First-principles data

Formula & Symmetry & Theory & Modulus of rigidity (G) [GPa] & Tensile modulus [GPa] \\
\hline
Ca$_{2}$SrH$_{6}$ & No. 62 & r²SCAN & 31 & 76 \\
RhFeZn$_{6}$O$_{9}$ & No. 194 & r2SCAN+U & 51 & 138 \\
CoFeMn & No. 63 & r²SCAN & 98 & 240 \\
PbHgO3 & R-3 & r²SCAN & 20 & 56 \\